1. an O vacancy with added 2 H near the interface of amorphous SiO2 on amorphous InGaZnO4 (model 2), 0.5 Å into the amorphous InGaZnO4 from interface 2: HISS (remark: one site in one model; the defect moves or rebonds away from this site; a lower structure may be missing; the passivant doesn't stay bonded at the defect; a nearby site is lower; a lower state of another sort isn't counted; includes a wider rearrangement of the stack; an unsure charge correction; not checked against measurements) passivation reaction energy (negative if exothermic) exchanging atoms with H2 molecules (Fermi level at mid-gap of amorphous InGaZnO4) -2.75 eV
2. threefold-coordinated Si defect (bonded to three Si) to which H is added, near the interface of SiO2 on (001)-oriented Si, Si side of interface 2, d = 0.8 Å: HISS (remark: one site in one model; a lower structure may be missing; the same calculation in HSE06 missed its lab check) passivation reaction energy (negative if exothermic) exchanging atoms with H2 molecules (Fermi level at mid-gap of Si) -1.22 eV
3. Sn on Ga's site with added H near the interface of amorphous HfO2 on amorphous InGaZnO4, 2.9 Å into the amorphous InGaZnO4 from interface 1: HISS (remark: one site in one model; not checked against measurements) passivation reaction energy (negative if exothermic) exchanging atoms with H2 molecules (Fermi level at mid-gap of amorphous InGaZnO4) -2.03 eV
4. an In vacancy with added H near the interface of amorphous Al2O3 on amorphous In3GaZn2O8, 2.3 Å into the amorphous In3GaZn2O8 from interface 1: HSE06 (remark: one site in one model; the defect moves or rebonds away from this site; the passivant doesn't stay bonded at the defect; not checked against measurements) passivation reaction energy (negative if exothermic) exchanging atoms with H2 molecules (Fermi level at mid-gap of amorphous In3GaZn2O8) -2.45 eV
5. O vacancy with added H near the interface of amorphous HfO2 on monolayer WSe2, within non-crystalline HfO2, 2.0 Å from interface no. 1: r2SCAN+rVV10 (remark: one site in one model; the defect moves or rebonds away from this site; includes a wider rearrangement of the stack; a lower structure may be missing; not checked against measurements) passivation reaction energy (negative if exothermic) exchanging atoms with H2 molecules (Fermi level at mid-gap of monolayer WSe2) -0.54 eV
6. Si vacancy with added 4 H near the interface of SiO2 on the polar faces of 4H-SiC, 3.2 Å deep in 4H-SiC, interface 1, Si-face (0001) 4H-SiC/SiO2: r²SCAN (remark: one site in one model; not checked against measurements) passivation reaction energy (negative if exothermic) exchanging atoms with H2 molecules (Fermi level at mid-gap of 4H-SiC) -6.41 eV
7. defect complex V_O + 2 H near the heterointerface of an amorphous HfO2 film on amorphous In3GaZn2O8, within non-crystalline HfO2, 0.0 Å from interface no. 2: HISS (remark: one site in one model; includes a wider rearrangement of the stack; a lower structure may be missing; the passivant doesn't stay bonded at the defect; a nearby site is lower; a lower state of another sort isn't counted; not checked against measurements) passivation reaction energy (negative if exothermic) exchanging atoms with H2 molecules (Fermi level at mid-gap of amorphous In3GaZn2O8) -3.16 eV
8. an O vacancy with added H near the interface of amorphous Al2O3 on bixbyite In2O3(001), 1.9 Å into the amorphous Al2O3 from interface 1: HISS (remark: one site in one model; includes a wider rearrangement of the stack; a lower structure may be missing; the passivant doesn't stay bonded at the defect; its depth differs with its charge; not checked against measurements) passivation reaction energy (negative if exothermic) exchanging atoms with H2 molecules (Fermi level at mid-gap of bixbyite In2O3) -2.69 eV
9. Si substituting for Zn, with H added, near the a-Al2O3/a-InGaZn4O7 interface, within non-crystalline InGaZn4O7, 2.6 Å from interface no. 1: HSE06 (remark: one site in one model; includes a wider rearrangement of the stack; not checked against measurements) passivation reaction energy (negative if exothermic) exchanging atoms with H2 molecules (Fermi level at mid-gap of amorphous InGaZn4O7) -1.17 eV
10. 3 H added to a Ga vacancy near the interface of a-Al2O3 deposited on a-InGaZnO4, within non-crystalline InGaZnO4, 0.4 Å from interface no. 1: HSE06 (remark: one site in one model; includes a wider rearrangement of the stack; not checked against measurements) passivation reaction energy (negative if exothermic) exchanging atoms with H2 molecules (Fermi level at mid-gap of amorphous InGaZnO4) -5.66 eV
11. defect complex of an oxygen vacancy and an added hydrogen atom near the a-Al2O3/a-InGa3Zn2O8 heterointerface, within non-crystalline Al2O3, 5.2 Å from interface no. 1: HSE06 (remark: one site in one model; a lower structure may be missing; the passivant doesn't stay bonded at the defect; not checked against measurements) passivation reaction energy (negative if exothermic) exchanging atoms with H2 molecules (Fermi level at mid-gap of amorphous InGa3Zn2O8) -1.71 eV
12. N dangling bond (backed by two Si) with added H near the interface of SiO2 on Si3N4, within non-crystalline Si3N4, 0.4 Å from interface no. 1: HISS (remark: one site in one model; a lower structure may be missing; not checked against measurements) passivation reaction energy (negative if exothermic) exchanging atoms with H2 molecules (Fermi level at mid-gap of amorphous Si3N4) -1.50 eV
13. defect complex V_O + 2 H near the heterointerface of an amorphous HfO2 film on amorphous InGa3Zn2O8, within non-crystalline HfO2, 1.0 Å from interface no. 1: r²SCAN (remark: one site in one model; includes a wider rearrangement of the stack; a lower structure may be missing; the passivant doesn't stay bonded at the defect; not checked against measurements) passivation reaction energy (negative if exothermic) exchanging atoms with H2 molecules (Fermi level at mid-gap of amorphous InGa3Zn2O8) -2.49 eV
14. defect complex of an oxygen vacancy and an added hydrogen atom near the a-HfO2/a-InGaZn4O7 heterointerface, within non-crystalline InGaZn4O7, 2.7 Å from interface no. 1: HISS (remark: one site in one model; includes a wider rearrangement of the stack; a lower structure may be missing; the passivant doesn't stay bonded at the defect; not checked against measurements) passivation reaction energy (negative if exothermic) exchanging atoms with H2 molecules (Fermi level at mid-gap of amorphous InGaZn4O7) -1.73 eV